{"formula": "Ge₃SnZr₄", "sg": "P3m1", "case": "under biaxial strain of -1.2% in the (0001) plane", "xc": "PBE", "density of states within about 0.2 eV of the Fermi energy [states/eV per atom]": 0.605}
{"formula": "iron gold aluminum boride Fe₃AuAlB₇", "sg": "Pm", "xc": "PBE", "remark": "doubtful: it includes the strain energy of another functional's geometry", "formation energy from the elements [eV atom⁻¹]": -0.01}